Within G0W0 from HSE06 with spin-orbit coupling, In2SnTe (I-42d) (start: HSE06) is found to have a class margin from G₀W₀ quasiparticle energies of 0.17 eV and an E_inv (G0W0, negative for inverted bands) of 0.17 eV. ZrAs2 (Pnma) (start: r²SCAN) was studied in G0W0's levels and their symmetry (from r2SCAN, with HSE06's spin-orbit coupling), where its class margin from G₀W₀ quasiparticle energies equals 0.20 eV. Within G0W0 from HSE06 with spin-orbit coupling, Ca2ZnSn3 (P6_3/mmc) is found to have a class margin from G₀W₀ quasiparticle energies of 0.45 eV. Within G0W0's levels and their symmetry (from r2SCAN, with HSE06's spin-orbit coupling), cubic GeTe (start: r²SCAN) is found to have a class margin from G₀W₀ quasiparticle energies of 0.23 eV and an E_inv (G0W0, negative for inverted bands) of 0.23 eV. HfSe (P-6m2) was studied in G0W0 from HSE06 with spin-orbit coupling, where its class margin from G₀W₀ quasiparticle energies equals 0.48 eV. Within G0W0's levels and their symmetry (from r2SCAN, with HSE06's spin-orbit coupling), MgPt2Ge (Cmcm) (start: r²SCAN) is found to have a class margin from G₀W₀ quasiparticle energies of 0.53 eV. Pt3Pb2Se2 (R-3m) (start: HSE06) was studied in G0W0 from HSE06 with spin-orbit coupling, where its class margin from G₀W₀ quasiparticle energies equals 0.16 eV. Within G0W0's levels and their symmetry (from r2SCAN, with HSE06's spin-orbit coupling), zinc-blende HgSe (F-43m) (start: r²SCAN) is found to have a class margin from G₀W₀ quasiparticle energies of 0.33 eV and an E_inv (G0W0, negative for inverted bands) of -0.52 eV.